LAK on r2SCAN geometries predicts that a Ga atom (bonded to 4 O; 3.07 Å from the defect) at an O vacancy holding one H (charge -1; as H on metal; the missing O was bonded to 2 In, 1 Ga and 1 Zn; nearest metals Ga at 2.1 Å, In at 2.1 Å, Zn at 2.5 Å, In at 2.5 Å and In at 3.6 Å) in amorphous indium gallium zinc oxide with an atomic ratio of In:Ga:Zn = 3:2:1 (remark: such values missed their lab check; a learned potential made the glass; metals trap two of the electrons, and in HSE06 such forms are almost never as stable as charge +1; includes a lasting rearrangement of the glass) has a quadrupole coupling C_Q of ⁷¹Ga of -11.7 MHz. HSE06 ΔSCF on r2SCAN+rVV10 geometries gives an N atom (bonded to 2 C and Si, and to Hf of the surface) of intact adsorbed SiH2(NMe2)2 on monoclinic HfO₂(1̄11) hydroxylated to 2.3 bridged and 2.3 terminal OH groups/nm² (adsorbed at a surface density of 0.76 × 10¹⁴ per cm²) (remark: not checked against measurements; a bond of the surface opens) a core-level N 1s binding-energy shift (relative to N bonded to 2 C and Si in gaseous SiH2(NMe2)2) of -0.13 eV.